Simulation summary

The reaction [C4H9S]* + Ru(tmm)(CO)3 → [C4H9S]Ru(tmm)(CO)2* + CO (Ru(tmm)(CO)3 = tricarbonyl(trimethylenemethane)ruthenium) at a full inhibitor layer of butanethiol (bound by BuSH + OH* → C4H9S* + H2O; 3.3 per nm²) on a-HfO2 with an OH site density of 6.7 sites/nm² (1.19 nm² surface unit cell, gas-phase pressure of 10 Pa) was studied in transition-state theory on ωB97M-V//r2SCAN+rVV10 (remark: not checked against measurements; an unconfirmed saddle; one patch of a glass that a learned potential made; with estimated vibrations), where its log10 of the net rate per site in s⁻¹ at 150 °C, ignoring competing reactions equals -10.8, its log10 of the net rate per site in s⁻¹ at 250 °C, ignoring competing reactions equals -8.7 and its log10 of the net rate per site in s⁻¹ at 350 °C, ignoring competing reactions equals -7.3.

The reaction O-H* + MoO2Cl2 → O-MoO2Cl* + HCl at a full inhibitor layer of bis(dimethylamino)dimethylsilane (bound by SiMe2(NMe2)2 + H* → SiC4H12N* + C2H7N; 2.0 per nm²) on β-Si3N4(0001) with 6.0 OH/nm² and 6.0 NH/nm² (1.50 nm² surface unit cell, gas-phase pressure of 10 Pa) was studied in transition-state theory on HSE06-D3(BJ)//r2SCAN+rVV10 (remark: not checked against measurements; an unconfirmed saddle; the slab has a lower form; with estimated vibrations), where its log10 of the net rate per site in s⁻¹ at 250 °C, ignoring competing reactions equals -10.8, its log10 of the net rate per site in s⁻¹ at 400 °C, ignoring competing reactions equals -8.7 and its log10 of the net rate per site in s⁻¹ at 550 °C, ignoring competing reactions equals -7.4.

Within transition-state theory on rev-vdW-DF2//r2SCAN+rVV10, the reaction Mo(NtBu)2(NMe2)2 → Mo(NtBu)2(NMe2)* + NMe2* (Mo(NtBu)2(NMe2)2 = bis(tert-butylimido)bis(dimethylamido)molybdenum) at a full inhibitor layer of pyridine (bound by pyridine → C5H4N* + ½ H2; 4.6 per nm²), less one molecule per cell, on pristine Mo(110) (1.54 nm² surface unit cell, gas-phase pressure of 10 Pa) (remark: not checked against measurements; from a constrained structure, not a true saddle; its electronic state is in doubt; the top may be a constrained point on the way into the layer; with estimated vibrations) is found to have a log10 of the net rate per site in s⁻¹ at 150 °C, ignoring competing reactions of -25.4, a log10 of the net rate per site in s⁻¹ at 250 °C, ignoring competing reactions of -21.8 and a log10 of the net rate per site in s⁻¹ at 350 °C, ignoring competing reactions of -19.9.

The reaction O-H* + ZnEt2 → O-ZnEt* + C2H6 (ZnEt2 = diethylzinc) at a full inhibitor layer of (dimethylamino)trimethylsilane (bound by SiMe3(NMe2) + H* → SiC3H9* + C2H7N; 2.8 per nm²), less one molecule per cell, on a-SiO2 with an OH site density of 4.1 sites/nm² (1.45 nm² surface unit cell, gas-phase pressure of 10 Pa) was studied in transition-state theory on ωB97M-V//r2SCAN+rVV10 (remark: not checked against measurements; one patch of a glass that a learned potential made; the slab has a lower form; with estimated vibrations), where its log10 of the net rate per site in s⁻¹ at 150 °C, ignoring competing reactions equals -3.7, its log10 of the net rate per site in s⁻¹ at 250 °C, ignoring competing reactions equals -3.2 and its log10 of the net rate per site in s⁻¹ at 350 °C, ignoring competing reactions equals -2.8.

Within transition-state theory on r2SCAN+rVV10, the reaction SiH3Cl → SiH3* + Cl* on bare Ge(100), with buckled dimers (p(2×2)) (1.28 nm² cell, gas at 10 Pa) (remark: this method missed its lab check on sticking probabilities; a by-product's leaving isn't counted; a lower path may exist; the product can fall back, so it assumes a further step that takes 1 s) is found to have a log10 of the net rate per site in s⁻¹ at 150 °C, ignoring competing reactions of 1.8, a log10 of the net rate per site in s⁻¹ at 250 °C, ignoring competing reactions of 1.2, a log10 of the net rate per site in s⁻¹ at 350 °C, ignoring competing reactions of -0.6 and a log10 of the net rate per site in s⁻¹ at 450 °C, ignoring competing reactions of -2.0.

The reaction Mo(NtBu)2(NMe2)2 → Mo(NtBu)2(NMe2)* + NMe2* (Mo(NtBu)2(NMe2)2 = bis(tert-butylimido)bis(dimethylamido)molybdenum) at a full inhibitor layer of acetic acid (bound by AcOH → C2H3O2* + ½ H2; 7.4 per nm²), less one molecule per cell, on bare W(110) (1.48 nm² cell, gas at 10 Pa) was studied in transition-state theory on optB88-vdW//r2SCAN+rVV10 (remark: not checked against measurements; from a constrained structure, not a true saddle; the final products' energy is unknown; the inhibitors move aside, over an unknown barrier; with estimated vibrations), where its log10 of the net rate per site in s⁻¹ at 150 °C, ignoring competing reactions equals -53.5, its log10 of the net rate per site in s⁻¹ at 250 °C, ignoring competing reactions equals -44.5 and its log10 of the net rate per site in s⁻¹ at 350 °C, ignoring competing reactions equals -38.4.

The reaction Mo(CO)6 → Mo(CO)5* + CO at a full inhibitor layer of (dimethylamino)dimethyl(octyl)silane (bound by SiMe2(nOct)(NMe2) + H* → SiC10H23* + C2H7N; 2.7 per nm²), less one molecule per cell, on a-Al2O3 with an OH site density of 7.2 sites/nm² (1.11 nm² surface unit cell, gas-phase pressure of 10 Pa) was studied in transition-state theory on r2SCAN+rVV10 (remark: not checked against measurements; an unconfirmed saddle; one patch of a glass that a learned potential made; the separated products may be too high; the slab has a lower form; with estimated vibrations), where its log10 of the net rate per site in s⁻¹ at 150 °C, ignoring competing reactions equals -14.5, its log10 of the net rate per site in s⁻¹ at 250 °C, ignoring competing reactions equals -11.8 and its log10 of the net rate per site in s⁻¹ at 350 °C, ignoring competing reactions equals -9.9.

The reaction MoOF4 → MoOF4* (between the inhibitors) at a full inhibitor layer of butanethiol (bound by BuSH → C4H9S* + ½ H2; 5.6 per nm²), less one molecule per cell, on bare TiN(100) (1.78 nm² cell, gas at 10 Pa) was studied in transition-state theory on rev-vdW-DF2//r2SCAN+rVV10 (remark: not checked against measurements; from a constrained structure, not a true saddle; other bonds change too; the adsorbed precursor is ionized, so this holds only at about one per cell; the product can fall back, so it assumes a further step that takes 1 s; the reference layer relaxed to a lower form; the top may be a constrained point on the way into the layer; with estimated vibrations), where its log10 of the net rate per site in s⁻¹ at 250 °C, ignoring competing reactions equals -2.5, its log10 of the net rate per site in s⁻¹ at 400 °C, ignoring competing reactions equals -5.1 and its log10 of the net rate per site in s⁻¹ at 550 °C, ignoring competing reactions equals -6.7.

The reaction SiMe(NMe2)3 → SiMe(NMe2)2* + NMe2* (SiMe(NMe2)3 = tris(dimethylamino)(methyl)silane) on pristine Cu(111) (0.88 nm² surface unit cell, gas-phase pressure of 10 Pa) was studied in transition-state theory on r2SCAN+rVV10 (remark: this method missed its lab check on sticking probabilities; crowded by its periodic images; the product can fall back, so it assumes a further step that takes 1 s; with estimated vibrations), where its log10 of the net rate per site in s⁻¹ at 150 °C, ignoring competing reactions equals -7.3, its log10 of the net rate per site in s⁻¹ at 250 °C, ignoring competing reactions equals -7.6, its log10 of the net rate per site in s⁻¹ at 350 °C, ignoring competing reactions equals -8.7 and its log10 of the net rate per site in s⁻¹ at 450 °C, ignoring competing reactions equals -9.5.

The reaction O-H* + Ru(EtCp)2 → O-Ru(EtCp)* + EtCpH (Ru(EtCp)2 = bis(ethylcyclopentadienyl)ruthenium) at a full inhibitor layer of butylphosphonic acid (bound by BuPO3H2 + OH* → PC4H10O3* + H2O; 4.7 per nm²), less one molecule per cell, on a-Ta2O5 with an OH site density of 4.7 sites/nm² (1.27 nm² surface unit cell, gas-phase pressure of 10 Pa) was studied in transition-state theory on ωB97M-V//r2SCAN+rVV10 (remark: not checked against measurements; from a constrained structure, not a true saddle; one patch of a glass that a learned potential made; the reference layer relaxed to a lower form; the separated products may be too high; the slab has a lower form; with estimated vibrations), where its log10 of the net rate per site in s⁻¹ at 150 °C, ignoring competing reactions equals -27.9, its log10 of the net rate per site in s⁻¹ at 250 °C, ignoring competing reactions equals -23.1 and its log10 of the net rate per site in s⁻¹ at 350 °C, ignoring competing reactions equals -19.7.

The reaction O-[C5H13O2Si]* + Ru(EtCp)2 → O-Ru(EtCp)* + [C5H13O2Si]EtCp (Ru(EtCp)2 = bis(ethylcyclopentadienyl)ruthenium) at a full inhibitor layer of trimethoxy(propyl)silane (bound by Si(nPr)(OMe)3 + H* → SiC5H13O2* + CH4O; 2.0 per nm²) on amorphous WO3 surface bearing 4.1 OH groups per square nanometer, a model of the native oxide on W metal (1.46 nm² surface unit cell, gas-phase pressure of 10 Pa) was studied in transition-state theory on optB88-vdW//r2SCAN+rVV10 (remark: not checked against measurements; a structure isn't fully relaxed; from a constrained structure, not a true saddle; one patch of a glass that a learned potential made; the final products' energy is unknown; with estimated vibrations), where its log10 of the net rate per site in s⁻¹ at 150 °C, ignoring competing reactions equals -59.0, its log10 of the net rate per site in s⁻¹ at 250 °C, ignoring competing reactions equals -47.9 and its log10 of the net rate per site in s⁻¹ at 350 °C, ignoring competing reactions equals -40.4.

Within transition-state theory on optB88-vdW//r2SCAN+rVV10, the reaction Mo(C6H6)2 → Mo(C6H6)* + C6H6 on hydroxylated m-ZrO2(-111) with 4.5 × 10¹⁴ bridging OH/cm² (1.33 nm² surface unit cell, gas-phase pressure of 10 Pa) (remark: r2SCAN+rVV10 missed its lab check on sticking probabilities; a lower path may exist; a structure isn't fully relaxed; from a constrained structure, not a true saddle; with estimated vibrations) is found to have a log10 of the net rate per site in s⁻¹ at 150 °C, ignoring competing reactions of -15.8, a log10 of the net rate per site in s⁻¹ at 250 °C, ignoring competing reactions of -12.9, a log10 of the net rate per site in s⁻¹ at 350 °C, ignoring competing reactions of -10.8 and a log10 of the net rate per site in s⁻¹ at 450 °C, ignoring competing reactions of -9.3.

The reaction Ru(tmm)(CO)3 → C7H5O3Ru* + H* (by C-H scission; Ru(tmm)(CO)3 = tricarbonyl(trimethylenemethane)ruthenium) on pristine Ru(0001) (1.01 nm² surface unit cell, gas-phase pressure of 10 Pa) was studied in transition-state theory on r2SCAN+rVV10 (remark: this method missed its lab check on sticking probabilities; assumes that the H is carried off; the adsorbed molecule has a nearly broken bond; with estimated vibrations), where its log10 of the net rate per site in s⁻¹ at 150 °C, ignoring competing reactions equals 4.2, its log10 of the net rate per site in s⁻¹ at 250 °C, ignoring competing reactions equals 4.2, its log10 of the net rate per site in s⁻¹ at 350 °C, ignoring competing reactions equals 4.1 and its log10 of the net rate per site in s⁻¹ at 450 °C, ignoring competing reactions equals 4.1.

Within transition-state theory on rev-vdW-DF2//r2SCAN+rVV10, the reaction Si-H* + SiH2Cl2 → Si-Cl* + SiH3Cl on dimerized (100) face of Si0.5Ge0.5 (2×1 reconstruction, every dimer atom singly H-terminated) (1.22 nm² surface unit cell, gas-phase pressure of 10 Pa) (remark: this method missed its lab check on sticking probabilities; one random arrangement of the alloy; with estimated vibrations) is found to have a log10 of the net rate per site in s⁻¹ at 150 °C, ignoring competing reactions of -12.9, a log10 of the net rate per site in s⁻¹ at 250 °C, ignoring competing reactions of -10.3, a log10 of the net rate per site in s⁻¹ at 350 °C, ignoring competing reactions of -8.5 and a log10 of the net rate per site in s⁻¹ at 450 °C, ignoring competing reactions of -7.2.

Within transition-state theory on r2SCAN+rVV10, the reaction [C4H9S]* + Ti(NMe2)4 → NMe2* + [C4H9S]Ti(NMe2)3 (Ti(NMe2)4 = tetrakis(dimethylamido)titanium) at a full inhibitor layer of butanethiol (bound by BuSH + OH* → C4H9S* + H2O; 2.7 per nm²), less one molecule per cell, on amorphous TiO2 with 4.1 OH per nm² (1.46 nm² cell, gas at 10 Pa) (remark: not checked against measurements; no saddle was found; one patch of a glass that a learned potential made; the adsorbed product is only the whole precursor, with a bridging ligand; the products lie above the transition state; with estimated vibrations) is found to have a log10 of the net rate per site in s⁻¹ at 150 °C, ignoring competing reactions of 0.9, a log10 of the net rate per site in s⁻¹ at 250 °C, ignoring competing reactions of 3.0 and a log10 of the net rate per site in s⁻¹ at 350 °C, ignoring competing reactions of 3.1.